Within AM05, MgZnSi (F-43m) (remark: doubtful) is found to have a mixing enthalpy with respect to Fm-3m Mg2Si and Fm-3m Zn2Si of -1.663 meV atom⁻¹.